DFT results

When a defect pair of a substitutional Be impurity at the Si site and a substitutional P impurity at the Si site in 4H-SiC (ground-state structure at each charge state q) is calculated with HSE06 (remark: not checked against measurements), the ΔEf (q = 0) at a hydrostatic volume change ΔV/V0 = -1.5% is -69 meV, the ΔEf (q = 0) at a hydrostatic volume change ΔV/V0 = +1.5% is 61 meV, the E_form(ε_biax = -2%) − E_form(ε_biax = 0), (001) plane, q = 0 is -245 meV, the E_form(ε_biax = +2%) − E_form(ε_biax = 0), (001) plane, q = 0 is 132 meV, the ΔE_form (-1% strain, uniaxial stress ∥ [100], q = 0, most stable orientation) is -57 meV and the ΔE_form (+1% strain, uniaxial stress ∥ [100], q = 0, most stable orientation) is 20 meV.